Simulation summary

1. model 2 of the GeO2/Ge(001) interface, model's 22 Ge atoms bonded to four O in the amorphous GeO2 in a stack: PBEsol on HSE06 geometries (remark: atoms' shifts narrowly missed their lab check; one small model of the interface; includes this model's interface dipole) avg. initial-state Ge 2p CLS vs. mean BE of interior Ge 0.09 eV, lower end of the range of initial-state Ge 2p binding energy shifts from the average line inside the Ge -0.12 eV, maximum initial-state contribution to the Ge 2p binding-energy shift relative to the average line in the Ge interior 0.32 eV
2. HfO2/SiO2 on Si0.5Ge0.5(001) strained to Si, model's 20 Ge atoms bonded to three Si and one Ge in the Si0.5Ge0.5 in a stack: PBEsol on HSE06 geometries (remark: atoms' shifts narrowly missed their lab check; one small model of the interface; the alloy is an ordered stand-in) ⟨ΔE_B⟩ of Ge 2p (initial state, zero at the mean line inside the Si0.5Ge0.5) -0.01 eV, minimum initial-state ΔBE(Ge 2p) vs. mean line in the Si0.5Ge0.5 interior -0.30 eV, maximum germanium 2p binding-energy shift neglecting final-state relaxation, relative to the Si0.5Ge0.5-interior mean 0.09 eV